Simulation summary

| compound | symmetry | system | theory | remark | result |
|---|---|---|---|---|---|
| MgCu2O3 | Pmmn | +6.75% [001]/[010] shear strain | r2SCAN | - | mean distance to the nearest neighbour 1.934 Å; shortest distance from Cu to its first shell of neighbours 1.894 Å; longest distance from Cu to its first shell of neighbours 2.023 Å |
| La2Rh2PdSn3 | Amm2 | +2% biaxial strain in (001), no Poisson relaxation | r2SCAN | - | mean distance to the nearest neighbour 2.843 Å; shortest distance from La to its first shell of neighbours 3.426 Å; longest distance from La to its first shell of neighbours 3.621 Å |
| ordered Ba0.5Ca0.5Cu4P2 | C2/m | +1.5% biaxial strain in (100), no Poisson relaxation | r2SCAN | - | mean distance to the nearest neighbour 2.433 Å; shortest distance from Ba to its first shell of neighbours 3.325 Å; longest distance from Ba to its first shell of neighbours 3.585 Å |
| Ta5RuGe2 | P-4m2 | cell parameters taken from V5RuGe2 | r2SCAN | - | mean distance to the nearest neighbour 2.427 Å; mean distance from the Ta site to its 14 nearest neighbours 2.745 Å |
| wolframite InTaO4 | - | +2.25% [100]/[010] shear strain | r2SCAN | - | mean distance to the nearest neighbour 1.964 Å; shortest distance from Ta to its first shell of neighbours 1.892 Å; longest distance from Ta to its first shell of neighbours 2.155 Å |
| TaS2 | P-6m2 | cell parameters taken from TaSe2 | r2SCAN+D3(BJ) | - | mean distance to the nearest neighbour 2.505 Å; mean distance from the S site to its 3 nearest neighbours 2.505 Å |
| VO2 | Pnnm | cell parameters taken from MnO2 | PBEsol | - | mean distance to the nearest neighbour 1.854 Å; mean distance from the V site to its 6 nearest neighbours 1.877 Å |
| Mg3IrO6 | R-3 | +2% biaxial strain in (0001), no Poisson relaxation | r2SCAN | - | mean distance to the nearest neighbour 1.972 Å; shortest distance from Mg to its first shell of neighbours 2.030 Å; longest distance from Mg to its first shell of neighbours 2.219 Å |
| Ag2YAsO4 | P2/m | cell parameters taken from Na2YAsO4 | r2SCAN | - | mean distance to the nearest neighbour 2.236 Å; mean distance from the Ag site to its 6 nearest neighbours 2.507 Å |
| CdZrN2 | I41/amd | uniaxial [001] strain of +1.5%, laterally clamped | HSE06 | - | mean distance to the nearest neighbour 2.236 Å; shortest distance from N to its first shell of neighbours 2.217 Å; longest distance from N to its first shell of neighbours 2.293 Å |
| MnFe8Ni3 | Pmmm | cell parameters taken from MnFe8Pd3 | PBEsol | - | mean distance to the nearest neighbour 2.519 Å; mean distance from the Ni site to its 14 nearest neighbours 2.704 Å |
| SiSb4Te7 | P-3m1 | +2.4% biaxial strain in (0001), no Poisson relaxation | r2SCAN+rVV10 | - | mean distance to the nearest neighbour 3.026 Å; shortest distance from Te to its first shell of neighbours 2.973 Å; longest distance from Te to its first shell of neighbours 3.213 Å |
| ordered Cs0.5K0.5IO3 | Pm | +1.5% biaxial strain in (001), no Poisson relaxation | HSE06 | - | mean distance to the nearest neighbour 2.050 Å; shortest distance from K to its first shell of neighbours 2.913 Å; longest distance from K to its first shell of neighbours 3.760 Å |
| Au2HgSnSSe3 | Cm | - | PBEsol | doubtful | mean distance to the nearest neighbour 2.488 Å |
| MnAgIn2Te4 | I-42m | +3% biaxial strain in the (001) plane, other dimensions held | PBEsol | - | mean distance to the nearest neighbour 2.763 Å; shortest distance from In to its first shell of neighbours 2.924 Å; longest distance from In to its first shell of neighbours 2.924 Å |
| Hf2FeSi | I-4m2 | - | r2SCAN | - | mean distance to the nearest neighbour 2.516 Å; lattice constant a 3.650 Å; lattice constant c 19.86 Å; shortest distance from Fe to another atom 2.360 Å |
| Ir2TiGa | Fm-3m | on the lattice of Ir2ZnGa | PBEsol | - | mean distance to the nearest neighbour 2.601 Å; mean distance from the Ti site to its 8 nearest neighbours 2.601 Å |
| Ag5SnSb | P4/mmm | cell parameters taken from Pt5SnSb | r2SCAN | - | mean distance to the nearest neighbour 2.745 Å; mean distance from the Ag site to its first shell of neighbours 2.820 Å |
| HfRhP | Pnma | +3% biaxial strain in the (001) plane, other dimensions held | r2SCAN | - | mean distance to the nearest neighbour 2.530 Å; shortest distance from Rh to its first shell of neighbours 2.441 Å; longest distance from Rh to its first shell of neighbours 3.111 Å |
| Au3BiTe4 | I4/mmm | cell parameters taken from In3BiTe4 | r2SCAN | - | mean distance to the nearest neighbour 3.120 Å; mean distance from the Au site to its 6 nearest neighbours 3.152 Å |
| ordered Sn0.5Si2.5C | Pmm2 | +5.4% [010]/[100] shear strain | r2SCAN | - | mean distance to the nearest neighbour 2.034 Å; shortest distance from C to its first shell of neighbours 1.612 Å; longest distance from C to its first shell of neighbours 1.612 Å |
| Mn8Ge | I4/mmm | cell parameters taken from Co8Ge | PBEsol | - | mean distance to the nearest neighbour 2.352 Å; mean distance from the Mn site to its 12 nearest neighbours 2.459 Å |
| YTiF6 | Fm-3m | +1% biaxial strain in the (110) plane | r2SCAN | doubtful: the cells may be in different spin or electronic states, so their differences needn't come from the stated change | mean distance to the nearest neighbour 2.001 Å; shortest distance from F to its first shell of neighbours 1.963 Å; longest distance from F to its first shell of neighbours 2.176 Å; strain normal to the (110) plane -1.170 % |
| Ba5SrLa2In8 | I4/mmm | +2% biaxial strain in the (100) plane, other dimensions held | r2SCAN | - | mean distance to the nearest neighbour 3.563 Å; shortest distance from Ba to its first shell of neighbours 3.601 Å; longest distance from Ba to its first shell of neighbours 4.430 Å |
| Ag2SiTe3 | Imm2 | +1.5% uniaxial strain along [100], other dimensions held | r2SCAN | - | mean distance to the nearest neighbour 2.620 Å; shortest distance from Te to its first shell of neighbours 2.502 Å; longest distance from Te to its first shell of neighbours 2.817 Å |
| HfO2 | Pmn21 | +2.25% [100]/[010] shear strain | HSE06 | - | mean distance to the nearest neighbour 2.070 Å; shortest distance from Hf to its first shell of neighbours 2.059 Å; longest distance from Hf to its first shell of neighbours 2.316 Å |
| BaCu4Se3 | Cmcm | +3% biaxial strain in (100), no Poisson relaxation | r2SCAN | - | mean distance to the nearest neighbour 2.548 Å; shortest distance from Cu to its first shell of neighbours 2.404 Å; longest distance from Cu to its first shell of neighbours 2.965 Å |
| CmPt2 | Fd-3m | uniaxial [111] strain of +1%, laterally clamped | PBEsol | - | mean distance to the nearest neighbour 2.856 Å; shortest distance from Pt to its first shell of neighbours 2.697 Å; longest distance from Pt to its first shell of neighbours 2.715 Å |
| ordered MnVSe1.5S1.5 | Pm | cell parameters taken from Co2V2Se3S3 | r2SCAN | - | mean distance to the nearest neighbour 2.353 Å |
| U3O8 | P-31m | +5.4% [1-100]/[11-20] shear strain | PBEsol | - | mean distance to the nearest neighbour 2.113 Å; shortest distance from O to its first shell of neighbours 2.065 Å; longest distance from O to its first shell of neighbours 2.677 Å |
| FrK2Ag3Sb2 | R-3m | on the lattice of FrRb2Ag3Sb2 | PBEsol | - | mean distance to the nearest neighbour 3.119 Å; mean distance from the K site to its 14 nearest neighbours 3.822 Å |
| CoPb8 | P-62m | cell parameters taken from CoIn8 | PBEsol | - | mean distance to the nearest neighbour 2.829 Å; mean distance from the Pb site to its first shell of neighbours 3.075 Å |